With BEEF-vdW on rev-vdW-DF2 geometries, we obtain for an ordered monolayer of the thiol C18H38S (R-SH → RS* + H*, R = octadecyl, H* on a surface anion) on pristine (010) surface of β-Ga2O3 (4.37 molecules per nm², 3 per cell) (remark: this kind of calculation missed its lab check; such changes were mostly too negative) a ΔΦ (vacuum level shift, no band bending) of -1.54 eV.
Calculations on diffusion of the pair of substitutional W and a vacancy on Al sites along the coincidence interface of Al3Sc(111) with O-terminated α-quartz SiO2(0001) (matched at 3:4 surface cells, rotated by 30°, SiO2 strained by 1.7% and 1.7%) with DFT-r2SCAN (remark: this method missed its lab check; an idealized interface; the defect's lowest form includes an antisite, and might come apart; a lower structure may exist) yield an energy of the defect at the boundary minus that of the same defect in bulk Al3Sc of -2.54 eV.
Calculations on the gas-phase dissociative electron attachment e⁻ + NbF4(OiPr) → NbF3(OiPr)⁻ + F with PBE0-D3(BJ)//ωB97X-D3(BJ) (remark: not checked against measurements) yield an Eth (thermochemical, 0 K) of 4.31 eV.
With r2SCAN+rVV10//rev-vdW-DF2, we obtain for splitting of Co(CO)2(NO)* into Co(CO)(NO)* + CO* on the mixed cobalt/silicon-terminated CoSi2(110) surface (remark: the same calculation in rev-vdW-DF2 missed its lab check; the saddle has no imaginary mode on a rigid slab) an energy barrier for the surface reaction from the adsorbed initial state of 0.02 eV.
With r2SCAN+rVV10 + harmonic transition-state theory on rescaled r2SCAN geometries and vibrations, we obtain for diffusion of interstitial helium in TiAl (P4/mmm) (in the fastest direction, along [001], under 1 bar of He, as if the solution stayed dilute and no compound formed) (remark: not checked against measurements; run without spin, though r2SCAN would give the crystal moments) a log₁₀ of the permeability Φ (atoms m⁻¹ s⁻¹) at 100 °C of -35.7, a log₁₀ of the permeability Φ (atoms m⁻¹ s⁻¹) at 400 °C of -12.4 and a log₁₀ of the permeability Φ (atoms m⁻¹ s⁻¹) at 800 °C of -1.6.
Calculations on O at the fcc Ir Σ5 (310)[001] symmetric tilt GB (one solute atom per 0.94 nm²) with DFT-PBEsol (remark: only its sign in r2SCAN was checked against measurements) yield a ΔW_sep per solute atom (Rice-Wang), as-cleaved solute site, negative for embrittlement of -2.76 eV.
With r2SCAN+rVV10 on rev-vdW-DF2 geometries, we obtain for an ordered monolayer of the amine C10H6F17N (R-NH2 → RNH2*, R = 1H,1H,2H,2H-perfluorodecyl) on uncoated NiAl(110) substrate (3.46 molecules per nm², 2 per cell) (remark: not checked against measurements) an energy of reaction per attached molecule starting from the unfunctionalised substrate and the gas (negative if downhill) of -1.76 eV and a surface work function prior to functionalisation of 4.87 eV.
With r2SCAN+rVV10, we obtain for the reaction Si2H6(g) → SiH3* + SiH3* (dissociative adsorption; SiH3 goes to the Ga atom and SiH3 to the As atom) at two bonded surface atoms (bare Ga and bare As) on clean GaAs(110) (1.35 nm² cell) (remark: not checked against measurements) an adsorption energy of the reactant before it reacts (negative values mean binding) of -0.45 eV and a reaction energy ΔE, separated reactants → product of -1.03 eV.